First-principles data

compound, case, method, remark, result
(112)[1-10] symmetric tilt grain boundary in C11b MoSi2, "uniaxial strain along the GB normal at 0 K with no lateral strain, 42-site bicrystal supercell, shortest dimension 4.5 Å, 14 Å between GBs, E_cut = 450 eV, zero strain at the clean bicrystal length, positive in tension", RPBE, not fully relaxed, normal component of stress at 12% extension 13.7 GPa
perfect crystal of fcc Cu, "uniaxial tensile strain perpendicular to (221) at 0 K, no Poisson contraction or shear, minimal cell precluding slip, positive in tension", PBEsol, -, normal component of stress at 18% extension 23.1 GPa; normal component of stress at 21% extension 23.8 GPa; normal component of stress at 24% extension 24.2 GPa; normal component of stress at 25.5% extension 24.2 GPa; normal component of stress at 26.25% extension 24.2 GPa; normal component of stress at 27% extension 24.1 GPa